Simulation summary

- the reaction acac* → CH3C(O)CHC(CH2)O* + H* on Ru(0001), acac: acetylacetonate: harmonic transition-state theory on rev-vdW-DF2 (remark: this method missed its lab check on barriers) log10 of the forward rate constant in s⁻¹ at 200 °C 12.0, log10 of the forward rate constant in s⁻¹ at 300 °C 12.2, log10 of the forward rate constant in s⁻¹ at 400 °C 12.4, log10 of the reverse rate constant in s⁻¹ at 300 °C, per site at unit coverages 6.5
- dissociation of adsorbed Al(CH3)3I into adsorbed Al(CH3)3 and I on Mo(111): harmonic transition-state theory on r2SCAN+rVV10//rev-vdW-DF2 (remark: the same calculation in rev-vdW-DF2 missed its lab check on barriers) log10 of the forward rate constant in s⁻¹ at 200 °C 9.8, log10 of the forward rate constant in s⁻¹ at 300 °C 10.2, log10 of the forward rate constant in s⁻¹ at 400 °C 10.5, log10 of the reverse rate constant in s⁻¹ at 300 °C, per site at unit coverages -10.0